crystal & space group & system & theory & remark & result \\
\hline
HfSiO4 & I41/amd & Co on Hf's site, charge -3, spin 1, about C2v symmetry, nucleus: O with 1 Si at 1.63 Å and 2 Hf at 2.05 to 2.38 Å, 4.57 Å from the atom with the most spin, mean of 2 alike & r2SCAN on HSE06 geometries & in a test radical the isotropic part was over 25% off the all-electron value & ¹⁷O A_iso -1.68 MHz; anisotropic ¹⁷O hyperfine coupling constant b (A∥ = a + 2b) -0.20 MHz \\
alpha-Al2O3 & R-3c & Mg on Al's site next to Zn on Al's site, charge 0, spin 1, about C1 symmetry, nucleus: O with 3 Al at 1.87 to 2.00 Å and 1 Zn at 2.05 Å, 2.63 Å from the atom with the most spin & r2SCAN on HSE06 geometries & in a test radical the isotropic part was over 25% off the all-electron value & ¹⁷O A_iso -14.3 MHz; anisotropic ¹⁷O hyperfine coupling constant b (A∥ = a + 2b) -14.1 MHz \\
antiferrodistortive STO & - & Pd substitutional on Ti, charge -1, spin 1/2, about C1 symmetry, nucleus: O with 1 Ti at 1.82 Å, 1 Pd at 2.13 Å and 3 Sr at 2.56 to 2.76 Å, 2.13 Å from the atom with the most spin, mean of 2 alike & DD-PBE0 on HSE06 geometries & some of the distortion may be the host's own & ¹⁷O A_iso -101 MHz; anisotropic ¹⁷O hyperfine coupling constant b (A∥ = a + 2b) -18.1 MHz; eQV_zz/h at the ¹⁷O nucleus -2.42 MHz; local spin population from Voronoi analysis 0.113 electrons \\
MgO & Fm-3m & Al on Mg's site next to a vacancy of Mg, charge 0, spin 1/2, about Cs symmetry, nucleus: O with 6 Mg at 2.08 to 2.14 Å, 2.94 Å from the atom with the most spin, mean of 2 alike & PBEsol on HSE06 geometries & HSE06, which gave the structure, may spread the hole too far; its structure isn't quite that of the measured centre & ¹⁷O A_iso -0.92 MHz; anisotropic ¹⁷O hyperfine coupling constant b (A∥ = a + 2b) -5.24 MHz; eQV_zz/h at the ¹⁷O nucleus -0.57 MHz; local spin population from Voronoi analysis 0.032 electrons \\
monoclinic zirconium dioxide & P2_1/c & Ni substitutional on Zr, charge -2, spin 1, about C1 symmetry, nucleus: O with 2 Zr at 2.01 to 2.09 Å and 1 Ni at 2.11 Å, 2.11 Å from the atom with the most spin & r2SCAN on HSE06 geometries & in a test radical the isotropic part was over 25% off the all-electron value & ¹⁷O A_iso -21.5 MHz; anisotropic ¹⁷O hyperfine coupling constant b (A∥ = a + 2b) -4.10 MHz \\
alpha-quartz silicon dioxide & - & Cu interstitial complexed with a Sn substitutional on Si, charge +2, spin 1/2, about C1 symmetry, nucleus: O with 2 Si at 1.62 to 1.65 Å, 2.58 Å from the atom with the most spin & r2SCAN on HSE06 geometries & in a test radical the isotropic part was over 25% off the all-electron value & ¹⁷O A_iso -10.6 MHz; anisotropic ¹⁷O hyperfine coupling constant b (A∥ = a + 2b) -3.10 MHz \\
bixbyite yttria & - & Al substitutional on Y, charge +2, spin 1, on the Y site with 6 O at a mean 2.28 Å, about C2 symmetry, nucleus: O with 4 Y at 2.22 to 2.38 Å, 2.74 Å from the atom with the most spin, mean of 2 alike & DD-PBE0 on HSE06 geometries & - & ¹⁷O A_iso -7.34 MHz; anisotropic ¹⁷O hyperfine coupling constant b (A∥ = a + 2b) -6.14 MHz; local spin population from Voronoi analysis 0.069 electrons \\
rutile GeO2 & P42/mnm & Os on Ge's site, charge +1, spin 3/2, about D2h symmetry, nucleus: O with 2 Ge at 1.89 Å and 1 Os at 1.94 Å, 1.94 Å from the atom with the most spin, mean of 2 alike & HSE06 & the ground state is unsure & ¹⁷O A_iso -0.58 MHz; anisotropic ¹⁷O hyperfine coupling constant b (A∥ = a + 2b) -3.90 MHz; eQV_zz/h at the ¹⁷O nucleus 7.19 MHz; quadrupolar asymmetry parameter η_Q 0.24; local spin population from Voronoi analysis 0.102 electrons; site-projected net spin of s character (PAW sphere) 0.001 electrons \\
monoclinic HfO2 & P21/c & Hg on Hf's site, charge -1, spin 1/2, about C1 symmetry, nucleus: O with 2 Hf at 2.01 to 2.07 Å and 1 Hg at 2.12 Å, 2.69 Å from the atom with the most spin & HSE06 & - & ¹⁷O A_iso -51.8 MHz; anisotropic ¹⁷O hyperfine coupling constant b (A∥ = a + 2b) -35.3 MHz; eQV_zz/h at the ¹⁷O nucleus -5.77 MHz; quadrupolar asymmetry parameter η_Q 0.22; local spin population from Voronoi analysis 0.207 electrons; site-projected net spin of s character (PAW sphere) 0.008 electrons \\
rutile (titania) & - & Tc substitutional on Ti, charge 0, spin 3/2, about D2h symmetry, nucleus: O with 2 Ti at 1.94 to 1.96 Å and 1 Tc at 1.99 Å, 1.99 Å from the atom with the most spin, mean of 4 alike & PBEsol on HSE06 geometries & - & ¹⁷O A_iso 0.70 MHz; anisotropic ¹⁷O hyperfine coupling constant b (A∥ = a + 2b) 2.45 MHz; local spin population from Voronoi analysis 0.099 electrons \\
ordered Hf0.5Zr0.5O2 & Pc & O-site vacancy complexed with a Si substitutional on Hf, polar orthorhombic phase, Hf and Zr in alternate (001) planes, charge +1, spin 1/2, on the O site with 2 Hf and 2 Zr at a mean 2.19 Å, about C1 symmetry, nucleus: O with 2 Hf at 2.14 to 2.20 Å and 2 Zr at 2.15 to 2.26 Å, 2.2 Å from the atom with the most spin & HSE06 & this charge is never the stable one & ¹⁷O A_iso -10.9 MHz; anisotropic ¹⁷O hyperfine coupling constant b (A∥ = a + 2b) -3.67 MHz; eQV_zz/h at the ¹⁷O nucleus -1.28 MHz; quadrupolar asymmetry parameter η_Q 0.42; local spin population from Voronoi analysis 0.058 electrons; site-projected net spin of s character (PAW sphere) 0.001 electrons \\
β-gallium(III) oxide & - & Zn substitutional on Ga complexed with a Mg substitutional on Ga, charge 0, spin 1, on the Ga site with 4 O at a mean 1.84 Å and the Ga site with 6 O at a mean 2.00 Å, about C1 symmetry, nucleus: O with 1 Ga at 1.89 Å, 1 Zn at 1.98 Å and 1 Mg at 2.07 Å, with the most spin & HSE06 & the ground state is unsure & ¹⁷O A_iso -29.7 MHz; anisotropic ¹⁷O hyperfine coupling constant b (A∥ = a + 2b) -61.0 MHz; eQV_zz/h at the ¹⁷O nucleus -11.9 MHz; quadrupolar asymmetry parameter η_Q 0.26; local spin population from Voronoi analysis 0.795 electrons; site-projected net spin of s character (PAW sphere) 0.013 electrons \\
hexagonal lanthana & - & H interstitial complexed with a Ge substitutional on La, charge +1, spin 1/2, about Cs symmetry, nucleus: O with 1 Ge at 1.88 Å and 3 La at 2.52 to 2.60 Å, 1.88 Å from the atom with the most spin & DD-PBE0 on HSE06 geometries & this charge is never the stable one & ¹⁷O A_iso -87.8 MHz; anisotropic ¹⁷O hyperfine coupling constant b (A∥ = a + 2b) -18.0 MHz; eQV_zz/h at the ¹⁷O nucleus -4.83 MHz; local spin population from Voronoi analysis 0.122 electrons \\
bixbyite indium(III) oxide & Ia-3 & Os substitutional on In, charge +2, spin 3/2, on the In site with 6 O at a mean 2.18 Å, about S6 symmetry, nucleus: O with 1 Os at 1.97 Å and 3 In at 2.24 to 2.33 Å, 1.97 Å from the atom with the most spin, mean of 6 alike & HSE06 & - & ¹⁷O A_iso -2.35 MHz; anisotropic ¹⁷O hyperfine coupling constant b (A∥ = a + 2b) 3.16 MHz; eQV_zz/h at the ¹⁷O nucleus -3.63 MHz; quadrupolar asymmetry parameter η_Q 0.38; local spin population from Voronoi analysis 0.107 electrons; site-projected net spin of s character (PAW sphere) 0.001 electrons \\
C & Fd-3m & Be on C's site next to O on C's site, charge +1, spin 1/2, about Cs symmetry, nucleus: O with 3 C at 1.59 to 1.61 Å and 1 Be at 1.64 Å, part of the defect, 2.73 Å from the atom with the most spin & HSE06 & - & ¹⁷O A_iso 3.84 MHz; anisotropic ¹⁷O hyperfine coupling constant b (A∥ = a + 2b) -1.30 MHz; eQV_zz/h at the ¹⁷O nucleus 8.26 MHz; quadrupolar asymmetry parameter η_Q 0.03; local spin population from Voronoi analysis 0.006 electrons; N_p↑ − N_p↓ in the atom's PAW sphere 0.005 electrons \\
zircon (ZrSiO4) & - & La substitutional on Zr complexed with a La substitutional on Zr, charge -1, spin 1/2, about Cs symmetry, nucleus: O with 1 Si at 1.62 Å and 2 La at 2.39 to 2.41 Å, with the most spin & DD-PBE0 on HSE06 geometries & - & ¹⁷O A_iso -27.5 MHz; anisotropic ¹⁷O hyperfine coupling constant b (A∥ = a + 2b) -72.6 MHz; eQV_zz/h at the ¹⁷O nucleus -8.23 MHz; local spin population from Voronoi analysis 0.452 electrons \\